Relaxed structures from a DFT study of these cases:
- an O vacancy with added H near the interface of amorphous HfO2 on amorphous SiO2
- an O vacancy near the interface of amorphous HfO2 on amorphous SiO2

They can include metastable forms and reference structures, such as a clean host or a free molecule. Learned potentials proposed many of the starting structures, and made any amorphous part.

A periodic cell (HHf40O149Si35, charge +1), relaxed in r2SCAN:
225
Lattice="11 0 0 0 11 0 0 0 24.3671" pbc="T T T"
O 7.055 3.692 0.092
Hf 8.066 7.361 0.124
Si 8.026 2.377 0.182
Hf 3.302 10.75 0.234
O 0.81 8.67 0.474
O 1.232 3.281 0.56
O 7.063 1.241 0.906
Hf 4.368 7.607 0.912
O 9.35 2.816 1.06
Hf 10.643 4.648 1.128
O 1.603 0.26 1.28
O 6.287 8.017 1.253
Hf 10.825 10.29 1.255
O 8.761 5.786 1.377
O 9.079 8.706 1.393
Hf 7.313 10.091 1.478
O 3.987 0.868 1.858
O 3.4 9.252 1.893
O 9.111 0.161 1.954
Hf 2.258 2.127 2.064
O 0.656 5.931 2.292
O 4.214 3.345 2.458
O 3.47 6.704 2.479
Hf 5.695 1.935 2.641
O 7.427 2.974 2.924
O 5.859 10.792 2.889
O 0.283 1.622 2.966
O 0.255 9.124 2.955
Hf 9.321 1.907 3.076
Hf 7.904 4.937 3.066
O 9.853 4.161 3.206
Hf 1.7 7.658 3.223
O 7.633 9.21 3.313
O 1.734 3.616 3.401
Hf 9.398 8.297 3.423
O 5.96 5.462 3.51
Hf 3.728 10.469 3.499
Hf 3.953 5.017 3.626
O 2.614 1.063 3.935
O 8.321 6.663 4.147
O 8.255 0.618 4.34
Hf 0.416 5.046 4.321
O 10.952 7.14 4.463
O 2.753 8.805 4.502
O 5.439 1.695 4.595
O 2.228 6.033 4.614
Hf 6.705 10.176 4.82
Hf 1.17 2.05 4.976
O 10.042 2.362 5.164
O 4.714 10.21 5.195
O 3.915 3.918 5.333
O 7.636 4.428 5.321
O 9.35 9.066 5.34
Hf 6.601 6.293 5.445
O 6.199 8.243 5.372
O 0.352 0.2 5.6
O 4.558 6.318 5.583
O 1.292 3.929 5.826
O 10.184 5.323 6.006
Hf 9.279 0.377 6.051
Hf 4.18 8.386 6.128
Hf 4.492 2.204 6.273
Hf 9.894 7.325 6.288
Hf 9.048 3.663 6.475
O 2.478 1.682 6.6
Hf 2.784 5.199 6.609
O 7.379 10.652 6.674
O 8.011 6.716 6.978
O 8.426 1.854 7.116
Hf 0.95 10.066 7.091
O 0.513 8.046 7.225
O 2.896 9.776 7.238
O 4.948 0.589 7.472
O 5.969 2.892 7.541
O 3.169 7.06 7.481
O 9.942 10.338 7.704
O 5.131 8.74 7.889
O 3.437 3.722 7.963
O 0.057 2.992 8.056
O 1.245 5.526 8.05
Hf 6.837 0.991 8.16
O 5.67 5.722 8.283
O 8.835 4.257 8.391
Hf 1.869 2.251 8.495
O 1.087 0.353 8.634
Hf 7.718 5.968 8.881
Hf 4.038 10.405 8.883
Hf 1.746 7.358 8.967
Hf 5.171 3.901 9.194
Hf 10.809 4.626 9.224
O 9.659 6.474 9.33
Hf 4.865 7.392 9.331
O 3.42 1.333 9.513
O 6.128 10.478 9.504
O 8.486 1.056 9.602
O 3.217 8.651 9.649
O 6.918 7.59 9.718
O 0.449 8.862 9.733
Hf 10.241 10.771 9.659
O 6.023 2.152 10.029
O 3.41 6.101 10.001
O 6.951 4.534 10.178
O 1.398 3.545 10.301
O 9.077 9.327 10.495
Hf 8.023 2.802 10.579
O 0.876 6.196 10.558
Hf 7.095 9.368 10.776
O 9.824 3.711 10.895
Hf 10.292 7.666 10.903
O 10.938 0.947 11.035
O 4.039 3.738 10.953
O 5.242 8.355 11.35
O 4.007 10.634 11.301
Hf 4.213 1.721 11.399
Hf 2.518 5.068 11.46
Hf 0.267 2.632 11.892
O 8.562 7.153 11.999
Si 4.254 9.334 12.218
O 2.405 1.956 12.349
O 7.308 10.614 12.282
O 7.978 2.172 12.405
O 0.224 7.826 12.615
O 5.503 1.525 12.859
Si 7.024 1.015 13.048
O 0.961 4.379 13.001
O 2.958 8.699 12.966
O 3.414 5.875 13.052
H 7.169 8.27 13.469
O 5.192 9.73 13.535
Si 8.304 7.214 13.558
Si 1.869 1.447 13.832
O 0.327 1.871 13.752
O 2.063 10.875 13.972
Si 0.013 7.653 14.184
O 9.593 4.154 14.264
O 7.705 5.92 14.275
Si 2.348 9.355 14.336
Si 0.186 4.591 14.444
Si 4.239 5.976 14.414
Si 5.97 8.687 14.448
O 5.307 7.249 14.46
O 9.414 7.951 14.46
O 7.373 0.828 14.617
O 5.024 4.571 14.631
O 0.304 6.176 14.723
O 2.789 2.202 14.902
O 1.005 8.682 14.915
Si 8.384 4.74 15.191
O 3.436 9.276 15.545
O 6.939 9.37 15.524
O 7.192 3.788 15.755
O 0.682 3.891 15.807
O 3.41 6.246 15.794
Si 7.63 10.866 15.859
Si 5.576 3.882 16
O 4.923 2.428 16.319
O 9.194 10.911 16.279
Si 3.361 1.997 16.396
O 9.146 5.382 16.451
O 3.026 0.497 16.869
O 0.283 1.459 16.859
Si 3.354 9.939 17.029
Si 0.87 2.973 17.12
O 6.862 0.345 17.184
O 5.065 4.82 17.242
Si 4.167 6.183 17.239
O 2.473 2.93 17.381
Si 9.995 0.681 17.477
O 5.253 7.374 17.451
O 4.772 9.9 17.713
Si 8.907 5.73 18.003
O 2.379 9.053 17.952
O 7.572 6.568 18.125
O 9.14 1.841 18.254
Si 6.153 10.404 18.275
O 3.071 6.453 18.395
O 0.135 3.522 18.462
O 10.153 6.6 18.514
Si 6.409 7.53 18.586
O 6.981 9.046 18.59
O 10.356 10.585 18.611
O 8.686 4.374 18.842
Si 9.68 3.134 19.085
Si 2.589 7.875 19.057
O 5.927 0.254 19.605
O 1.187 7.644 19.749
Si 10.65 7.255 19.895
O 5.893 7.089 20.057
Si 9.88 10.218 20.12
O 3.645 8.378 20.194
O 9.839 8.612 20.263
O 8.411 10.796 20.458
Si 7.013 0.546 20.748
O 9.697 2.877 20.695
O 7.211 2.135 20.814
O 10.468 6.162 21.083
Si 4.731 7.561 21.089
O 10.94 10.908 21.135
Si 8.379 2.88 21.644
O 3.951 6.296 21.723
O 7.844 4.351 22.034
O 6.358 0.034 22.121
O 5.439 8.53 22.204
O 1.075 7.498 22.545
Si 0.459 0.335 22.593
O 1.014 1.874 22.585
Si 10.701 6.575 22.636
O 5.224 4.229 22.674
O 2.622 4.115 22.778
Si 3.9 5.149 22.884
O 1.761 10.282 22.924
O 8.569 2.056 23.043
Si 6.142 9.739 23.028
O 9.465 7.445 23.146
Si 6.706 4.64 23.163
Si 1.992 2.806 23.505
Si 1.637 8.659 23.479
O 6.769 6.178 23.569
O 10.851 5.336 23.672
O 10.448 0.007 23.779
O 3.22 8.606 23.835
O 7.522 9.34 23.788
O 3.105 1.786 24.107
O 3.955 5.923 24.297
O 5.26 10.218 24.321

A periodic cell (HHf40O149Si35, charge -1), relaxed in r2SCAN:
225
Lattice="11 0 0 0 11 0 0 0 24.3671" pbc="T T T"
O 7.053 3.625 0.113
Si 8.059 2.344 0.206
Hf 7.97 7.365 0.177
Hf 3.254 10.769 0.315
O 1.115 3.314 0.584
O 0.838 8.607 0.551
Hf 4.297 7.576 0.947
O 7.121 1.198 0.952
O 9.347 2.794 1.114
Hf 10.549 4.684 1.147
O 6.203 8.068 1.24
Hf 10.804 10.219 1.257
O 1.487 0.298 1.375
O 9.035 8.698 1.44
O 8.652 5.817 1.468
Hf 7.351 10.112 1.56
O 3.945 0.885 1.93
O 3.44 9.312 1.881
O 9.185 0.165 2.061
Hf 2.256 2.221 2.13
O 0.541 5.987 2.286
O 4.304 3.325 2.455
O 3.389 6.729 2.521
Hf 5.707 1.917 2.732
O 5.833 10.769 2.923
O 7.439 2.959 3.015
O 0.194 9.118 3.016
O 0.326 1.877 3.152
Hf 9.294 1.922 3.179
O 1.969 3.949 3.172
O 9.817 4.16 3.24
Hf 7.838 4.965 3.208
Hf 1.607 7.636 3.288
O 7.577 9.162 3.364
Hf 9.348 8.275 3.518
Hf 3.686 10.496 3.545
Hf 3.848 4.976 3.609
O 5.926 5.443 3.584
O 2.559 1.102 4.002
Hf 0.392 4.998 4.303
O 8.292 6.646 4.307
O 8.196 0.572 4.396
O 10.883 7.084 4.486
O 2.732 8.819 4.48
O 5.384 1.663 4.659
O 2.146 6.057 4.684
Hf 6.642 10.124 4.887
Hf 1.056 1.853 5.154
O 9.934 2.279 5.271
O 3.915 3.883 5.327
O 4.654 10.213 5.251
O 7.601 4.409 5.436
O 6.109 8.191 5.436
O 9.277 9.027 5.419
Hf 6.498 6.22 5.647
O 4.456 6.308 5.569
O 1.292 3.801 5.676
O 0.244 0.104 5.845
O 10.171 5.236 6.043
Hf 4.091 8.384 6.139
Hf 9.149 0.319 6.171
Hf 9.831 7.224 6.349
Hf 4.436 2.188 6.368
Hf 9.009 3.618 6.609
Hf 2.78 5.151 6.567
O 2.433 1.614 6.706
O 7.247 10.646 6.734
O 7.981 6.747 7.057
O 0.509 7.999 7.131
O 8.316 1.83 7.207
O 2.722 9.742 7.368
O 3.202 6.993 7.484
Hf 0.75 10.021 7.455
O 4.864 0.565 7.58
O 5.902 2.895 7.598
O 3.42 3.675 7.939
O 1.27 5.45 7.946
O 5.054 8.791 7.893
O 9.708 10.326 7.892
O 0.015 3.039 7.981
O 5.821 5.766 8.109
Hf 6.716 1.005 8.295
O 8.773 4.252 8.546
Hf 1.816 2.223 8.576
O 0.812 0.488 8.844
Hf 1.674 7.33 8.785
Hf 7.772 6.102 9.01
O 9.848 6.566 8.989
Hf 3.98 10.312 8.982
Hf 10.828 4.621 9.205
Hf 5.085 4.021 9.251
Hf 4.869 7.353 9.287
O 3.332 1.254 9.541
O 0.418 8.92 9.521
O 3.128 8.466 9.632
O 8.418 1.212 9.673
O 6.041 10.487 9.697
O 6.908 7.696 9.77
O 3.742 5.768 9.907
Hf 9.944 10.869 9.87
O 5.967 2.236 10.046
O 6.827 4.687 10.223
O 1.39 3.5 10.286
O 1.012 6.161 10.402
Hf 7.982 3.018 10.574
O 9.006 9.235 10.706
Hf 10.348 7.67 10.753
O 9.878 3.724 10.897
O 3.997 3.623 11.04
O 5.014 8.202 11.208
Hf 6.909 9.387 11.152
O 10.776 0.907 11.282
O 3.817 10.521 11.29
Hf 4.211 1.628 11.405
Hf 2.606 5.061 11.466
O 8.867 6.465 11.53
Hf 0.286 2.638 11.945
O 7.64 10.975 12.081
Si 4.226 9.239 12.209
O 2.4 1.923 12.373
O 7.856 2.548 12.435
O 0.452 7.701 12.364
H 7.201 7.851 12.641
O 5.524 1.449 12.835
Si 7.125 1.198 13
O 1.035 4.398 13.021
O 3.526 5.931 12.97
Si 8.271 6.898 12.98
O 5.622 9.623 13.001
O 3.069 8.735 13.224
O 0.379 1.96 13.843
Si 1.91 1.495 13.894
O 7.716 5.686 13.876
Si 10.99 7.609 13.895
O 9.37 7.71 13.851
O 2.131 10.94 14.083
O 5.558 7.338 14.177
Si 4.465 6.145 14.286
O 9.71 4.195 14.428
O 7.563 0.986 14.536
Si 0.292 4.654 14.49
Si 2.209 9.398 14.456
O 5.1 4.659 14.576
O 0.71 8.836 14.631
O 0.402 6.257 14.667
Si 5.718 9.005 14.719
O 2.853 2.259 14.94
O 7.404 9.358 14.94
Si 8.38 4.854 15.103
Si 7.801 10.792 15.594
O 3.651 6.473 15.683
O 7.248 3.891 15.765
O 0.811 4.027 15.893
O 2.875 9.194 15.894
Si 5.628 3.977 15.951
O 9.317 10.947 16.197
O 5.035 2.5 16.273
O 8.886 5.809 16.323
Si 3.492 2.055 16.41
O 0.395 1.513 16.808
O 6.847 0.095 16.872
O 3.264 0.565 16.946
Si 0.992 3.011 17.14
Si 4.361 6.352 17.137
O 5.036 4.862 17.198
Si 3.297 9.991 17.214
Si 10.104 0.696 17.39
O 2.588 2.96 17.414
O 5.67 7.278 17.373
O 4.743 9.71 17.836
Si 8.983 5.802 17.933
Si 6.191 10.328 18.1
O 9.224 1.8 18.217
O 3.308 6.809 18.281
O 10.358 6.491 18.423
O 2.321 9.367 18.358
O 0.253 3.461 18.518
O 8.797 4.314 18.519
O 10.52 10.615 18.529
O 7.075 9.069 18.619
O 7.84 6.62 18.664
Si 6.56 7.54 18.695
Si 9.738 3.12 19.012
Si 2.654 8.009 19.18
O 6.101 0.366 19.324
Si 10.742 7.186 19.831
O 1.316 7.419 19.795
Si 10.009 10.214 20.012
O 5.825 7.164 20.087
O 9.996 8.603 20.104
O 8.545 10.806 20.334
O 3.604 8.428 20.439
Si 7.1 0.481 20.569
O 9.643 2.958 20.637
O 7.225 2.058 20.841
O 10.39 6.189 21.073
O 0.012 10.871 21.117
Si 4.72 7.541 21.202
Si 8.364 2.863 21.637
O 3.959 6.227 21.768
O 6.406 10.796 21.841
O 7.764 4.309 22.034
O 5.467 8.392 22.38
Si 0.435 0.288 22.61
O 0.967 1.837 22.64
Si 10.57 6.623 22.63
O 0.951 7.546 22.565
O 2.558 4.09 22.81
O 5.173 4.156 22.756
Si 3.858 5.095 22.938
Si 6.115 9.752 23.002
O 1.742 10.265 23.002
O 8.616 2.07 23.054
O 9.324 7.489 23.134
Si 6.666 4.576 23.208
Si 1.616 8.631 23.522
Si 1.899 2.809 23.57
O 6.737 6.104 23.643
O 10.707 5.39 23.683
O 10.396 10.908 23.761
O 3.192 8.544 23.857
O 7.448 9.421 23.884
O 5.125 10.433 24.089
O 3.011 1.838 24.245
O 3.901 5.868 24.352

A periodic cell (HHf40O149Si35, charge +1), relaxed in r2SCAN:
225
Lattice="11 0 0 0 11 0 0 0 24.3671" pbc="T T T"
O 7.045 3.706 0.107
Si 8.002 2.388 0.22
Hf 8.061 7.374 0.154
Hf 3.344 10.768 0.224
O 1.23 3.283 0.564
O 0.843 8.733 0.591
O 7.025 1.271 0.944
Hf 4.362 7.603 0.898
O 9.323 2.82 1.101
Hf 10.632 4.617 1.169
O 6.272 8.036 1.222
O 1.667 0.276 1.283
O 9.063 8.738 1.394
Hf 10.843 10.41 1.387
O 8.745 5.855 1.5
Hf 7.279 10.097 1.469
O 4.017 0.899 1.864
O 3.471 9.286 1.873
O 9.03 0.162 1.974
Hf 2.268 2.12 2.055
O 0.676 5.889 2.293
O 4.185 3.385 2.51
O 3.466 6.713 2.47
Hf 5.677 1.961 2.687
O 0.187 1.423 2.913
O 5.855 10.795 2.923
O 7.396 3.022 2.98
O 0.213 9.143 3.009
Hf 9.257 1.891 3.106
O 9.838 4.141 3.24
Hf 7.922 4.979 3.197
Hf 1.649 7.646 3.203
O 7.562 9.136 3.29
O 1.548 3.488 3.395
Hf 9.351 8.276 3.397
Hf 3.746 10.467 3.492
O 5.997 5.507 3.624
Hf 4.022 5.09 3.663
O 2.577 1.031 3.912
Hf 0.41 5.005 4.336
O 8.364 6.664 4.333
O 8.189 0.593 4.356
O 10.94 7.112 4.413
O 2.758 8.773 4.468
O 5.381 1.688 4.622
O 2.216 5.992 4.594
Hf 6.692 10.094 4.833
Hf 1.133 1.988 4.958
O 10.01 2.322 5.164
O 4.703 10.174 5.211
O 3.893 3.884 5.311
O 9.29 9.092 5.3
O 7.659 4.419 5.44
O 6.169 8.169 5.434
O 0.295 0.16 5.619
O 4.502 6.284 5.571
Hf 6.566 6.22 5.678
O 1.29 3.875 5.82
O 10.199 5.303 6.04
Hf 9.218 0.335 6.058
Hf 4.143 8.359 6.109
Hf 9.846 7.311 6.212
Hf 4.459 2.193 6.31
O 2.435 1.616 6.59
Hf 9.103 3.614 6.55
Hf 2.776 5.155 6.578
O 7.324 10.633 6.689
O 8.398 1.826 7.143
O 8.07 6.786 7.059
O 0.478 8.042 7.149
Hf 0.868 10.081 7.142
O 2.807 9.698 7.323
O 4.896 0.555 7.513
O 3.176 7.019 7.455
O 5.936 2.879 7.56
O 9.854 10.28 7.729
O 3.433 3.668 7.924
O 5.106 8.736 7.881
O 0.03 3.021 8.005
O 1.267 5.511 8.024
O 5.839 5.753 8.057
Hf 6.786 0.974 8.184
Hf 1.849 2.218 8.468
O 8.822 4.219 8.479
O 0.936 0.404 8.648
Hf 1.687 7.407 8.803
Hf 7.796 6.002 8.927
Hf 4.019 10.332 8.912
Hf 5.139 3.983 9.199
Hf 10.848 4.617 9.215
O 9.776 6.468 9.304
Hf 4.917 7.356 9.306
O 3.343 1.254 9.499
O 6.108 10.444 9.546
O 8.456 1.058 9.621
O 3.21 8.483 9.667
O 0.424 8.891 9.659
Hf 10.136 10.73 9.696
O 6.953 7.568 9.805
O 3.799 5.777 9.888
O 5.999 2.172 10.016
O 1.426 3.529 10.246
O 6.896 4.59 10.171
Hf 8.016 2.87 10.516
O 1.076 6.253 10.5
O 9.06 9.215 10.646
O 9.87 3.684 10.883
Hf 10.393 7.639 10.917
Hf 7.045 9.372 10.898
O 4.037 3.622 10.972
O 10.883 0.877 11.074
O 5.18 8.317 11.302
O 3.939 10.568 11.269
Hf 4.237 1.652 11.365
Hf 2.632 5.044 11.386
Hf 0.314 2.582 11.826
O 8.961 6.495 11.986
Si 4.237 9.299 12.222
O 7.385 10.822 12.162
O 2.409 1.926 12.325
O 7.919 2.391 12.394
O 0.366 7.885 12.598
O 5.489 1.544 12.873
O 1.012 4.365 12.937
Si 7.051 1.151 13.011
O 3.514 5.867 12.953
H 7.285 8.263 12.967
O 2.987 8.699 13.062
O 5.286 9.729 13.417
Si 8.892 6.328 13.543
O 0.318 1.898 13.717
Si 1.863 1.469 13.816
Si 6.294 8.622 14.041
O 2.092 10.912 13.993
O 9.622 4.76 14.143
Si 0.223 7.627 14.167
Si 4.371 6.04 14.302
O 5.434 7.28 14.254
Si 0.365 4.692 14.393
O 7.582 5.872 14.381
O 9.607 7.493 14.409
Si 2.398 9.411 14.409
O 7.511 0.9 14.54
O 5.078 4.592 14.598
O 0.789 6.207 14.698
O 2.74 2.255 14.901
O 1.015 8.769 14.953
O 7.195 9.308 15.198
Si 8.285 4.766 15.35
O 3.45 9.363 15.631
O 0.481 3.841 15.74
O 3.527 6.357 15.668
Si 7.659 10.809 15.703
O 7.174 3.718 15.838
Si 5.532 3.906 15.996
O 4.854 2.481 16.339
O 9.156 10.886 16.33
Si 3.296 2.053 16.404
O 9.164 5.264 16.57
O 6.674 0.221 16.903
O 3.005 0.569 16.934
O 0.22 1.46 16.865
Si 0.769 2.983 17.095
Si 4.21 6.29 17.143
Si 3.317 10.004 17.113
O 5.056 4.889 17.206
O 2.371 3.015 17.331
O 5.325 7.439 17.374
Si 9.951 0.664 17.51
O 4.665 9.915 17.933
O 2.285 9.13 17.997
Si 8.894 5.695 18.116
O 7.594 6.586 18.138
Si 6.14 10.426 18.183
O 9.078 1.818 18.288
O 3.093 6.562 18.277
O 0.037 3.54 18.431
Si 6.433 7.584 18.548
O 7.013 9.097 18.517
O 10.162 6.543 18.586
O 10.375 10.604 18.654
O 8.614 4.352 18.952
Si 2.579 7.916 19.045
Si 9.624 3.107 19.127
O 6.093 0.406 19.434
O 1.218 7.571 19.773
Si 10.678 7.229 19.948
O 5.891 7.16 20.014
O 3.627 8.391 20.2
Si 9.911 10.21 20.163
O 9.882 8.601 20.278
O 8.446 10.783 20.504
Si 7.049 0.555 20.703
O 9.714 2.842 20.732
O 7.232 2.138 20.87
O 10.489 6.154 21.145
Si 4.724 7.568 21.071
O 10.951 10.888 21.2
Si 8.401 2.87 21.698
O 3.964 6.274 21.673
O 6.293 10.963 21.99
O 7.879 4.349 22.069
O 5.423 8.487 22.23
O 1.018 1.879 22.603
O 1.054 7.518 22.642
Si 0.461 0.341 22.656
O 5.241 4.235 22.66
Si 10.688 6.585 22.697
O 2.624 4.12 22.765
Si 3.909 5.149 22.856
Si 6.147 9.729 22.992
O 1.763 10.294 22.977
O 8.571 2.044 23.095
Si 6.715 4.646 23.174
O 9.449 7.465 23.166
Si 1.999 2.818 23.509
O 6.784 6.18 23.583
Si 1.621 8.687 23.568
O 10.803 5.339 23.728
O 3.22 8.619 23.85
O 7.524 9.353 23.764
O 10.473 0.039 23.867
O 3.124 1.814 24.114
O 3.954 5.93 24.264
O 5.293 10.268 24.282

A periodic cell (HHf40O149Si35, net moment 1 μB), relaxed in r2SCAN:
225
Lattice="11 0 0 0 11 0 0 0 24.3671" pbc="T T T"
Si 8.075 2.376 0.239
O 7.067 3.658 0.157
Hf 7.998 7.386 0.159
Hf 3.295 10.767 0.301
O 0.875 8.617 0.541
O 1.171 3.334 0.574
Hf 4.343 7.567 0.924
O 7.131 1.22 0.957
O 9.377 2.826 1.125
Hf 10.603 4.694 1.144
O 6.239 8.112 1.223
Hf 10.843 10.247 1.232
O 1.536 0.312 1.35
O 9.068 8.741 1.379
O 8.703 5.866 1.483
Hf 7.365 10.119 1.502
O 4.003 0.881 1.909
O 3.462 9.3 1.879
O 9.213 0.187 2.016
Hf 2.313 2.221 2.099
O 0.62 5.986 2.266
O 4.351 3.337 2.448
O 3.455 6.721 2.509
Hf 5.756 1.926 2.709
O 5.881 10.763 2.903
O 7.485 2.974 3.014
O 0.233 9.129 2.976
O 0.376 1.873 3.104
Hf 9.345 1.927 3.147
O 2.011 3.92 3.205
O 9.874 4.178 3.24
Hf 7.896 4.98 3.213
Hf 1.672 7.665 3.244
O 7.62 9.149 3.302
Hf 9.39 8.268 3.429
Hf 3.748 10.496 3.528
Hf 3.902 4.98 3.618
O 5.98 5.448 3.62
O 2.627 1.107 3.977
Hf 0.464 5.022 4.285
O 8.379 6.655 4.314
O 8.236 0.576 4.357
O 10.957 7.112 4.433
O 2.759 8.831 4.484
O 5.42 1.651 4.632
O 2.209 6.071 4.676
Hf 6.708 10.087 4.845
Hf 1.131 1.895 5.096
O 10.007 2.265 5.228
O 4.723 10.178 5.227
O 3.954 3.888 5.339
O 9.329 9.064 5.329
O 7.677 4.414 5.428
O 6.175 8.158 5.413
O 4.493 6.298 5.587
O 0.317 0.108 5.716
O 1.336 3.829 5.701
Hf 6.539 6.195 5.679
O 10.248 5.265 6.024
Hf 9.216 0.314 6.102
Hf 4.147 8.351 6.121
Hf 9.881 7.266 6.238
Hf 4.473 2.169 6.324
Hf 9.11 3.608 6.544
Hf 2.815 5.162 6.586
O 2.473 1.588 6.677
O 7.332 10.618 6.691
O 8.089 6.768 7.035
O 8.397 1.821 7.166
O 0.505 8.007 7.166
Hf 0.849 10.034 7.285
O 2.805 9.68 7.378
O 4.915 0.54 7.539
O 5.954 2.864 7.54
O 3.217 7.008 7.492
O 9.837 10.31 7.811
O 3.458 3.644 7.934
O 5.135 8.728 7.867
O 0.102 3.016 7.976
O 1.32 5.499 8.024
O 5.906 5.738 8.004
Hf 6.797 0.975 8.216
O 8.865 4.211 8.462
Hf 1.89 2.209 8.564
O 0.943 0.417 8.742
Hf 1.719 7.394 8.844
Hf 7.851 5.998 8.911
Hf 4.062 10.299 8.944
Hf 5.185 3.958 9.197
Hf 10.894 4.606 9.196
O 9.851 6.479 9.221
Hf 4.973 7.336 9.292
O 8.485 1.063 9.636
O 3.383 1.188 9.553
O 0.466 8.906 9.623
O 6.132 10.415 9.556
O 3.266 8.443 9.696
O 3.932 5.715 9.837
O 7.002 7.568 9.777
Hf 10.157 10.798 9.78
O 6.061 2.161 9.988
O 6.931 4.595 10.148
O 1.456 3.535 10.26
Hf 8.051 2.878 10.514
O 1.147 6.264 10.55
O 9.089 9.228 10.652
O 9.891 3.727 10.84
Hf 10.387 7.641 10.919
Hf 7.071 9.343 10.918
O 4.078 3.559 10.977
O 10.86 1.026 11.123
O 5.223 8.256 11.333
Hf 4.217 1.588 11.433
Hf 2.8 5.06 11.417
O 4.029 10.499 11.36
Hf 0.311 2.72 11.916
O 9.037 6.422 11.921
O 7.397 10.821 12.146
O 2.424 1.733 12.35
Si 4.308 9.222 12.312
O 7.95 2.385 12.377
O 0.281 8.096 12.589
O 3.866 5.937 12.844
H 7.447 8.231 12.826
O 5.52 1.526 12.894
Si 7.085 1.151 13
O 1.672 4.175 12.963
O 3.044 8.693 13.19
Si 9.171 5.86 13.419
O 10.301 4.637 13.466
O 5.402 9.562 13.496
O 0.343 1.964 13.766
Si 1.845 1.402 13.853
Si 6.538 8.508 13.985
Si 0.261 7.565 14.104
O 1.942 10.841 14.101
Si 0.761 4.712 14.219
O 7.916 5.151 14.161
Si 4.594 6.022 14.275
O 1.178 6.252 14.347
O 5.856 7.083 14.298
O 9.731 7.074 14.385
O 7.56 0.891 14.519
Si 2.359 9.367 14.524
O 5.055 4.517 14.715
O 2.745 2.162 14.946
O 0.979 8.672 15.021
O 7.485 9.236 15.074
Si 8.29 4.21 15.475
O 3.659 6.519 15.526
Si 7.689 10.762 15.645
O 0.66 4.066 15.688
O 3.383 9.406 15.777
Si 5.38 3.91 16.194
O 6.973 3.755 16.296
O 9.105 10.955 16.397
Si 3.19 2.045 16.492
O 4.74 2.464 16.521
O 9.144 5.171 16.491
O 6.508 10.997 16.702
O 0.112 1.663 16.752
Si 0.722 3.156 17.034
O 2.83 0.598 17.072
Si 4.112 6.399 17.079
O 4.788 4.944 17.296
Si 3.227 10.062 17.253
O 2.298 3.069 17.371
O 5.227 7.52 17.418
Si 9.937 0.81 17.483
Si 8.841 5.719 17.98
O 7.535 6.621 17.988
O 2.915 6.658 18.119
O 2.184 9.213 18.142
O 4.562 10.041 18.119
Si 6.101 10.426 18.137
O 9.051 1.919 18.303
O 10.975 3.687 18.379
O 10.083 6.606 18.491
Si 6.393 7.573 18.538
O 6.935 9.101 18.573
O 10.479 10.767 18.595
O 8.561 4.46 18.96
Si 9.586 3.23 19.113
Si 2.496 7.915 19.065
O 6.325 0.559 19.232
O 1.165 7.487 19.799
Si 10.595 7.255 19.869
O 5.891 7.086 20.003
O 9.891 8.688 20.141
Si 10.016 10.294 20.074
O 3.595 8.28 20.211
O 8.595 10.92 20.479
Si 7.141 0.588 20.603
O 9.702 2.942 20.719
O 7.228 2.153 20.943
O 10.325 6.228 21.099
Si 4.73 7.496 21.07
O 0.113 10.87 21.117
Si 8.416 2.907 21.718
O 3.991 6.205 21.706
O 6.333 10.823 21.755
O 7.86 4.367 22.126
O 5.432 8.423 22.221
Si 0.503 0.298 22.611
O 1.024 1.846 22.638
Si 10.601 6.637 22.645
O 0.993 7.538 22.558
O 5.227 4.168 22.741
O 2.606 4.09 22.781
Si 3.901 5.099 22.901
Si 6.103 9.745 22.909
O 1.801 10.266 23.003
O 8.649 2.079 23.108
Si 6.697 4.606 23.241
O 9.377 7.523 23.16
Si 1.658 8.626 23.516
Si 1.955 2.822 23.561
O 10.741 5.393 23.68
O 6.725 6.141 23.667
O 10.442 10.918 23.736
O 7.439 9.409 23.791
O 3.233 8.533 23.851
O 5.147 10.417 24.037
O 3.063 1.852 24.244
O 3.929 5.879 24.311
